Simulation summary

Calculations on the process TiF2(NH2)(g) + e⁻ → TiF(NH2)(g) + F⁺(g) + 2e⁻ with ωB97M-V//ωB97X-D3(BJ) (remark: not checked against measurements) yield a thermochemical onset at 0 K of 23.89 eV.
With PBE0-D3(BJ)//ωB97X-D3(BJ), we obtain for the gas-phase DEA reaction SbH2I + e⁻ → SbH2⁻ + I (remark: not checked against measurements) a thermochemical onset at 0 K of 0.86 eV.
Calculations on the gas-phase dissociative ionization e⁻ + Y(iPr-fmd) → Y + iPr-fmd⁺ (rearranged) + 2 e⁻ (iPr-fmd: N,N'-diisopropylformamidinato) with PBE0-D3(BJ)//ωB97X-D3(BJ) (remark: not checked against measurements; an atom's spin-orbit lowering may be too small) yield a thermochemical onset at 0 K of 10.19 eV.
Calculations on the process PHF2(g) + e⁻ → PF2(g) + H⁺(g) + 2e⁻ with r2SCAN-D4//ωB97X-D3(BJ) (remark: not checked against measurements) yield a thermochemical onset at 0 K of 16.61 eV.
With ωB97M-V//ωB97X-D3(BJ), we obtain for the gas-phase dissociative electron attachment e⁻ + FeCpH(CO)2 → FeH(CO)2⁻ + Cp (remark: not checked against measurements; the double hybrid and the other functionals disagree; spin-contaminated) a thermochemical onset at 0 K of 2.47 eV.
With ωB97M-V//ωB97X-D3(BJ), we obtain for the gas-phase ion-pair formation e⁻ + MeOCH2CH2OMe → CH3OCHCH2OCH3⁺ + H⁻ + e⁻ (parent molecule: 1,2-dimethoxyethane) (remark: not checked against measurements) a thermochemical onset at 0 K of 9.51 eV.
Calculations on the process RuO2Br(g) + e⁻ → RuO2(g) + Br⁺(g) + 2e⁻ with CCSD(T)//ωB97X-D3(BJ) (remark: not checked against measurements; some of this molecule's thresholds have a large triples correction) yield a thermochemical onset at 0 K of 14.49 eV.
Calculations on Br⁻ formation from gaseous SeHBr by electron-induced ion-pair dissociation, leaving SeH⁺ with PBE0-D3(BJ)//ωB97X-D3(BJ) (remark: not checked against measurements) yield a thermochemical onset at 0 K of 8.67 eV.